Simulation summary

We ran AM05 on Ta2Co3Cu (R-3m) and found that its density of states within about 0.2 eV of the Fermi level is 1.082 states/eV per atom.